amorphous oxide with a metal composition of In:Ga:Zn = 2:2:1, In atom (bonded to 6 O; 3.11 Å from the defect) at interstitial H (charge -1; as H on metal; nearest metals Ga at 1.5 Å, Ga at 2.5 Å, In at 2.6 Å, In at 3.0 Å and In at 3.1 Å) / DFT-r2SCAN (remark: not checked against measurements; a learned potential made the glass; usually not the lowest form at this charge; includes a lasting rearrangement of the glass; without the cell's charged background, about 0.2 eV higher per unit of positive charge; with the core hole its sign may differ) / ΔEB(In 1s, initial state) with respect to the pristine-film In average: 0.22 eV / initial-state ΔBE(In 1s) vs. the same atom without the defect: -0.05 eV
F on O's site in amorphous In-Ga oxide (In:Ga = 1:1), at an O site originally bonded to Ga at 2.02 Å, In at 2.09 Å, In at 2.17 Å, In at 2.33 Å, Fermi level at the conduction band minimum, against ½F2 and ½O2 / HISS (remark: a learned potential made the glass; not checked against measurements; one site in one model; the ion has left its site, so it's more like an interstitial near a neutral vacancy) / ΔEf (charge -1): -0.26 eV
NH2/NH3-terminated AlN(0001), with NH2 on 3/4 and NH3 on 1/4 of the topmost Al atoms, reaction N-H* + MoO2(acac)2 → N-MoO(OH)(acac)2* (MoO2(acac)2 = bis(acetylacetonato)dioxomolybdenum), simulation cell cross-section 1.00 nm² / r2SCAN+rVV10 (remark: not checked against measurements; other bonds change too; the polar slab has an unscreened field) / ΔEr for forming the adsorbed products from the non-interacting reactants, with the surface annealed: -0.67 eV
C49 HfSi2 (space group Cmcm) / r2SCAN+rVV10//rev-vdW-DF2 / heat of formation: -0.59 eV per atom